Simulation summary

Within RPBE on r2SCAN geometries, an Ag-on-Mo substitution (Ag_Mo) in MoSi2 (I4/mmm) (remark: not checked against measurements; may not be converged with the cell's size) is found to have a solution energy (against bulk Ag and bulk Mo) of 4.05 eV. The reaction triazole → C2H2N3* + H* (by C-H scission; triazole = 1,2,4-triazole) on clean W(110) surface (1.13 nm² supercell) was studied in r2SCAN+rVV10 (remark: not checked against measurements), where its reaction energy (from the separated reactants to the adsorbed products) equals -2.93 eV. gaseous GaI3 (name: gallium triiodide) was studied in B2GP-PLYP-D3(BJ)//ωB97X-D3(BJ), where its vertical ionization energy equals 9.58 eV. A vacancy–Si defect pair (Vac_Ga–Si_Ga) in GaN (charge 0, spin 1, about C1 symmetry, nucleus: Ga with 4 N at 1.93 to 1.95 Å, 3.89 Å from the atom with the most spin, mean of 2 alike) was studied in DD-PBE0 on HSE06 geometries (remark: the ground state is unsure), where its quadrupole coupling eQVzz/h of ⁶⁹Ga equals 11.7 MHz and its net spin on the atom (in its Voronoi cell) equals -0.004 electrons. Within r²SCAN, a Zn atom (bonded to 5 O; 3.61 Å from the defect) at an O vacancy (charge 0; the missing O was bonded to 1 In, 1 Ga and 2 Zn; nearest metals Zn at 1.5 Å, Ga at 1.7 Å, In at 1.9 Å, Zn at 2.6 Å and Zn at 3.6 Å) in amorphous 2:1:2 indium-gallium-zinc oxide (remark: such values missed their lab check; a learned potential made the glass) is found to have a quadrupole coupling C_Q of ⁶⁷Zn of 15.1 MHz and a field-gradient asymmetry η of 0.42. [Fe(C2H6O7P2)(H2O)4]⁰(aq) (octahedral, quintet, ligand bound by 2 phosphoryl O, protonated at alcohol O and phosphoryl O ×2; ligand, in any protonation state: 1-hydroxyethane-1,1-diphosphonate) was studied in ωB97M-V/SMD//B3LYP-D4 with 12 explicit outer waters, where its total intrinsic atomic orbital charge on the outer waters equals 0.13 e. Within optB88-vdW//r2SCAN+rVV10, the reaction [C2H3O2]* + CoCp2 → C5H5* + [C2H3O2]Co(C5H5) (CoCp2 = bis(cyclopentadienyl)cobalt) at a full inhibitor layer of acetic acid (bound by AcOH + OH* → C2H3O2* + H2O; 0.7 per nm²) on SiOCH model surface of methylated a-SiO2 (2.8 Si-CH3/nm², 1.4 OH/nm²) (1.45 nm² supercell) (remark: not checked against measurements; one patch of a glass that a learned potential made; the by-product is still bonded; the slab may have a lower form) is found to have a reaction energy (from the separated reactants to an intermediate that still holds the by-product) of 0.88 eV. Within RPBE on rescaled r2SCAN geometries, H trapped at a vacancy of N in NbN (P-6m2) (remark: not checked against measurements) is found to have a log10 of the vacancies per host atom needed to trap half of the H (100 °C) of -9.7, a log10 of the vacancies per host atom needed to trap half of the H (400 °C) of -5.7 and a log10 of the vacancies per host atom needed to trap half of the H (800 °C) of -3.9. Within PBE0-D3(BJ) on r2SCAN+rVV10 geometries, the reaction B-O + NH3 → B-NH2 + H-O of one molecule with one B-O bond in BSG (Si30B8O72, B:Si = 4:15) (at one 1.37 Å bond of the attacked BO3 unit, selected for low transition-state energy, the leaving O bridging 1 B and 1 Si at an angle of 124°) (remark: the glass is a bond-switching model) is found to have a theoretical gap of the cell at Γ (before the molecule comes) of 8.24 eV, a theoretical gap of the cell at Γ (with the molecule beside it, before it reacts) of 7.73 eV, a theoretical gap of the cell at Γ (at the transition state) of 7.39 eV and a theoretical gap of the cell at Γ (in the product) of 7.59 eV. gaseous ZnH(OiPr) (name: hydrido(isopropoxo)zinc) was studied in PBE0-D3(BJ)//ωB97X-D3(BJ) (remark: not checked against measurements; the ion is at best metastable), where its adiabatic electron affinity equals 0.01 eV and its anion vertical detachment energy equals 0.92 eV. Within r2SCAN on r2SCAN+rVV10 geometries, the reaction Si-N + CH3OH → Si-OCH3 + H-N of one molecule with one Si-N bond in amorphous Si36N22C28H54 (SiCN:H, [H] = 39 at.%) (a single 1.72 Å bond taken as typical, Si under attack has 2 Si–N and 2 Si–C bonds, leaving N bridges 3 Si with angles of 113° and 121° to the attacked bond) (remark: the same calculation in r2SCAN+rVV10 missed its lab check on reaction energies; the glass is a bond-switching model; the attacked bond doesn't fully break) is found to have a reaction energy (from the free gas and the empty glass, negative if favourable) of 1.61 eV. An O atom (bonded to 2 In and 1 Zn; 2.62 Å from the defect) at interstitial H (charge -1; as H on metal; nearest metals In at 1.9 Å, In at 1.9 Å, Zn at 2.7 Å, In at 3.2 Å and In at 3.3 Å) in amorphous 3:2:1 indium-gallium-zinc oxide was studied in r²SCAN (remark: such values missed their lab check; a learned potential made the glass; usually not the lowest form at this charge), where its quadrupole coupling C_Q of ¹⁷O equals 3.26 MHz and its field-gradient asymmetry η equals 0.34. Within r²SCAN, an O atom (bonded to 2 Ga and 1 Zn; 3.41 Å from the defect) at an O vacancy holding one H (charge -1; as H on metal; the missing O was bonded to 1 In, 2 Ga and 1 Zn; nearest metals Ga at 1.8 Å, In at 2.5 Å, Ga at 2.5 Å, Zn at 2.7 Å and Zn at 2.9 Å) in reduced-density amorphous InGaZnO4 (ρ = 5.53 g cm⁻³) (remark: such values missed their lab check; a learned potential made the glass; it may ionize in a larger cell; metals trap two of the electrons, and in HSE06 such forms are almost never as stable as charge +1; includes a lasting rearrangement of the glass) is found to have a quadrupole coupling C_Q of ¹⁷O of 4.97 MHz and a field-gradient asymmetry η of 0.54. Within PBEsol on HSE06 geometries, a substitutional Cu atom (Cu_C) in C (Fd-3m) (charge -1, spin 1, about C2v symmetry, nucleus: C with 4 C at 1.53 to 1.55 Å, 3.86 Å from the atom with the most spin, mean of 4 alike) is found to have an isotropic ¹³C hyperfine coupling a of 8.50 MHz, an axial ¹³C hyperfine coupling b (A∥ = a + 2b) of 1.16 MHz and a net spin on the atom (in its Voronoi cell) of 0.017 electrons. Within ωB97M-V without VV10//ωB97X-D3(BJ), gaseous ZrCl(NH2)2 (name: diamidochlorozirconium) (remark: not checked against measurements) is found to have a mean static electronic polarizability of 12.5 Å³. w-GaN:La with La at 41.7% of cation sites (0 GPa, Ga28La20N48 quasirandom supercell, single configuration) was studied in LDA (remark: not checked against measurements), where its longitudinal sound speed along c at open circuit equals 5.35 km/s.